First-principles data

According to HSE06, a germanium-on-zirconium substitution next to a tantalum-on-zirconium substitution in m-ZrO2 (charge 0, spin 1/2, about C1 symmetry, nucleus: O with 1 Ta at 2.07 Å and 2 Zr at 2.12 to 2.20 Å, 2.61 Å from the atom with the most spin) (remark: this charge is never the stable one) has an isotropic ¹⁷O hyperfine constant A_iso of -49.7 MHz, an anisotropic part b of the ¹⁷O hyperfine interaction (A∥ = a_iso + 2b) of -7.35 MHz, an oxygen-17 quadrupole coupling constant (QCC) of -1.40 MHz, a η_EFG of 0.20, a N↑ − N↓ in the atom's Voronoi cell of 0.061 electrons and a local s-channel spin population (PAW-sphere projection) of 0.006 electrons.

According to DD-PBE0 on HSE06 geometries, a lutetium-on-hafnium substitution next to a scandium-on-hafnium substitution in monoclinic HfO2 (P21/c, No. 14) (charge -1, spin 1/2, about C1 symmetry, nucleus: O with 2 Hf at 2.03 to 2.12 Å and 1 Sc at 2.06 Å, 2.73 Å from the atom with the most spin) (remark: this charge is never the stable one) has an isotropic ¹⁷O hyperfine constant A_iso of -10.4 MHz, an anisotropic part b of the ¹⁷O hyperfine interaction (A∥ = a_iso + 2b) of -10.5 MHz, an oxygen-17 quadrupole coupling constant (QCC) of -1.14 MHz and a N↑ − N↓ in the atom's Voronoi cell of 0.061 electrons.

At the DD-PBE0 on HSE06 geometries level, a sulfur-on-oxygen substitution next to a sulfur-on-oxygen substitution in beta-Ga2O3 (C2/m, No. 12) (charge +1, spin 1/2, on the O site with 3 Ga at a mean 1.91 Å and the O site with 3 Ga at a mean 1.91 Å, about Ci symmetry, nucleus: O with 3 Ga at 1.84 to 1.95 Å, 3.14 Å from the atom with the most spin, mean of 2 alike) (remark: this charge is never the stable one) shows an isotropic ¹⁷O hyperfine constant A_iso of -7.15 MHz, an anisotropic part b of the ¹⁷O hyperfine interaction (A∥ = a_iso + 2b) of -2.35 MHz, an oxygen-17 quadrupole coupling constant (QCC) of 5.34 MHz and a N↑ − N↓ in the atom's Voronoi cell of 0.013 electrons.

At the PBEsol on HSE06 geometries level, a nitrogen-on-oxygen substitution next to an yttrium-on-hafnium substitution in hafnon (HfSiO4) (charge 0, spin 1, about Cs symmetry, nucleus: O with 1 Si at 1.63 Å and 2 Hf at 2.13 to 2.29 Å, 2.59 Å from the atom with the most spin, mean of 2 alike) shows an isotropic ¹⁷O hyperfine constant A_iso of -7.42 MHz, an anisotropic part b of the ¹⁷O hyperfine interaction (A∥ = a_iso + 2b) of -7.53 MHz, an oxygen-17 quadrupole coupling constant (QCC) of -2.09 MHz and a N↑ − N↓ in the atom's Voronoi cell of 0.089 electrons.

According to DD-PBE0 on HSE06 geometries, a sulfur-on-oxygen substitution in ZnO (charge +1, spin 1/2, about C1 symmetry, nucleus: O with 4 Zn at 1.94 to 1.99 Å, 3.28 Å from the atom with the most spin) (remark: this charge is never the stable one; not fully relaxed; probably depends on the cell's size; sensitive to the k-mesh) has an isotropic ¹⁷O hyperfine constant A_iso of -2.83 MHz, an anisotropic part b of the ¹⁷O hyperfine interaction (A∥ = a_iso + 2b) of -6.44 MHz and a N↑ − N↓ in the atom's Voronoi cell of 0.035 electrons.

According to PBEsol on HSE06 geometries, a nitrogen-on-oxygen substitution next to a zinc-on-tin substitution in rutile SnO2 (P42/mnm, No. 136) (charge 0, spin 1/2, about C1 symmetry, nucleus: O with 3 Sn at 2.05 to 2.08 Å, 2.8 Å from the atom with the most spin) has an isotropic ¹⁷O hyperfine constant A_iso of -8.68 MHz, an anisotropic part b of the ¹⁷O hyperfine interaction (A∥ = a_iso + 2b) of -6.26 MHz, an oxygen-17 quadrupole coupling constant (QCC) of 6.18 MHz and a N↑ − N↓ in the atom's Voronoi cell of 0.037 electrons.

At the DD-PBE0 on HSE06 geometries level, a nitrogen-on-oxygen substitution next to a missing indium atom in bixbyite In2O3 (charge 0, spin 1, on the In site with 6 O at a mean 2.19 Å, about C1 symmetry, nucleus: O with 1 N at 1.24 Å, 1.24 Å from the atom with the most spin) shows an isotropic ¹⁷O hyperfine constant A_iso of -27.6 MHz, an anisotropic part b of the ¹⁷O hyperfine interaction (A∥ = a_iso + 2b) of 26.2 MHz, an oxygen-17 quadrupole coupling constant (QCC) of -7.43 MHz and a N↑ − N↓ in the atom's Voronoi cell of 0.584 electrons.

According to PBEsol on HSE06 geometries, Na on Mg's site next to a vacancy of O in MgO (Fm-3m) (charge 0, spin 1/2, about C4v symmetry, nucleus: O with 6 Mg at 2.09 to 2.11 Å, 6.33 Å from the atom with the most spin, mean of 4 alike) has an isotropic ¹⁷O hyperfine constant A_iso of -1.99 MHz, an anisotropic part b of the ¹⁷O hyperfine interaction (A∥ = a_iso + 2b) of -0.14 MHz, an oxygen-17 quadrupole coupling constant (QCC) of 0.09 MHz and a N↑ − N↓ in the atom's Voronoi cell of 0.001 electrons.

According to HSE06, interstitial O next to interstitial O in cubic Y2O3 (Ia-3) (charge -1, spin 1/2, about C1 symmetry, nucleus: O with 1 O at 1.46 Å and 3 Y at 2.29 to 2.40 Å, part of the defect, 4.46 Å from the atom with the most spin) (remark: this charge is never the stable one) has an isotropic ¹⁷O hyperfine constant A_iso of -1.25 MHz, an anisotropic part b of the ¹⁷O hyperfine interaction (A∥ = a_iso + 2b) of -0.53 MHz, an oxygen-17 quadrupole coupling constant (QCC) of -18.6 MHz, a η_EFG of 0.08, a N↑ − N↓ in the atom's Voronoi cell of 0.003 electrons and a PAW-sphere p spin population of the atom of 0.002 electrons.

According to HSE06, a hafnium-on-aluminum substitution next to a missing oxygen atom in α-Al2O3 (R-3c, No. 167) (charge -2, spin 1/2, about C1 symmetry, nucleus: O with 3 Al at 1.83 to 1.99 Å and 1 Hf at 2.11 Å, 2.11 Å from the atom with the most spin) has an isotropic ¹⁷O hyperfine constant A_iso of -9.92 MHz, an anisotropic part b of the ¹⁷O hyperfine interaction (A∥ = a_iso + 2b) of -6.50 MHz, an oxygen-17 quadrupole coupling constant (QCC) of 3.06 MHz, a η_EFG of 0.75, a N↑ − N↓ in the atom's Voronoi cell of 0.069 electrons and a local s-channel spin population (PAW-sphere projection) of 0.001 electrons.

According to HSE06, a fluorine-on-oxygen substitution next to a tungsten-on-hafnium substitution in HfZrO4 (Pc, No. 7) (polar orthorhombic phase, Hf and Zr in alternate (001) planes, charge +1, spin 1, on the O site with 2 Hf and 1 Zr at a mean 2.11 Å, about C1 symmetry, nucleus: O with 1 W at 2.07 Å, 2 Zr at 2.14 to 2.26 Å and 1 Hf at 2.24 Å, 2.07 Å from the atom with the most spin) has an isotropic ¹⁷O hyperfine constant A_iso of 0.13 MHz, an anisotropic part b of the ¹⁷O hyperfine interaction (A∥ = a_iso + 2b) of 2.83 MHz, an oxygen-17 quadrupole coupling constant (QCC) of -2.54 MHz, a η_EFG of 0.44, a N↑ − N↓ in the atom's Voronoi cell of 0.063 electrons and a PAW-sphere p spin population of the atom of 0.018 electrons.

According to r2SCAN on HSE06 geometries, a tungsten-on-titanium substitution in tetragonal SrTiO3 (charge +1, spin 1/2, about C1 symmetry, nucleus: O with 1 W at 1.94 Å, 1 Ti at 2.03 Å and 2 Sr at 2.73 to 2.77 Å, 1.94 Å from the atom with the most spin) (remark: some of the distortion may be the host's own; in a test radical the isotropic part was over 25% off the all-electron value) has an isotropic ¹⁷O hyperfine constant A_iso of -1.19 MHz and an anisotropic part b of the ¹⁷O hyperfine interaction (A∥ = a_iso + 2b) of -3.27 MHz.

At the r2SCAN on HSE06 geometries level, hydrogen in an interstitial position next to hydrogen in an interstitial position in α-quartz GeO2 (P3121, No. 152) (charge +1, spin 1/2, about C1 symmetry, nucleus: O with 2 Ge at 1.73 to 1.74 Å, 1.74 Å from the atom with the most spin) (remark: this charge is never the stable one; in a test radical the isotropic part was over 25% off the all-electron value) shows an isotropic ¹⁷O hyperfine constant A_iso of -112 MHz and an anisotropic part b of the ¹⁷O hyperfine interaction (A∥ = a_iso + 2b) of -7.34 MHz.